Calculated properties

1. CaCoAuSiGe [Imm2, orthorhombic], superlattice period 3 + 3: DFT-r2SCAN electronic density of states near the Fermi level (within about 0.4 eV) 0.413 states/eV per atom, spin polarization near the Fermi level -10.15 %, largest local spin magnetic moment μ_spin 1.587 μ_B
2. ordered ScAs0.5Sb0.5 [R-3m, rhombohedral]: vdW-DF3-opt2 electronic density of states near the Fermi level (within about 0.4 eV) 0.216 states/eV per atom
3. Li2PbPH [Cmcm, orthorhombic]: r2SCAN-L electronic density of states near the Fermi level (within about 0.4 eV) 0.104 states/eV per atom
4. Hf4Os2Al3In3 [P-3m1, trigonal], superlattice period 2 + 2: MS0 electronic density of states near the Fermi level (within about 0.4 eV) 0.620 states/eV per atom
5. MgCdScN [P2/m, monoclinic], superlattice period 3 + 3: r2SCAN+D3(BJ) electronic density of states near the Fermi level (within about 0.4 eV) 0.598 states/eV per atom
6. SrNiSn [C2/m]: OFR2 electronic density of states near the Fermi level (within about 0.4 eV) 0.547 states/eV per atom
7. hcp yttrium: DFT-r2SCAN electronic density of states near the Fermi level (within about 0.4 eV) 1.643 states/eV per atom
8. Hf8VMo [P2/m, monoclinic], superlattice period 1 + 1: DFT-HSE06 electronic density of states near the Fermi level (within about 0.4 eV) 0.652 states/eV per atom, spin polarization near the Fermi level -4.04 %, largest local spin magnetic moment μ_spin 2.357 μ_B